First-principles data

We ran DFT-LDA on Mg2PbZnTe4 (space group R3m) and found that its computed lowest direct bandgap is 1.529 eV.